Computed values

| Compound | Space group | Case | Method | Quadrupole coupling eQVzz/h of ²⁷Al [MHz] | Field-gradient asymmetry η | Net spin on the atom (in its Voronoi cell) [electrons] | Net s spin on the atom (in its PAW sphere) [electrons] | Net p spin on the atom (in its PAW sphere) [electrons] |
|---|---|---|---|---|---|---|---|---|
| wurtzite AlN | P63mc | Si on Al's site next to Ti on Al's site, charge +1, spin 1/2, about C1 symmetry, nucleus: Al with 4 N at 1.88 to 1.89 Å, 3.14 Å from the atom with the most spin | HSE06 | -1.79 | 0.58 | 0.003 | 0.001 | 0.001 |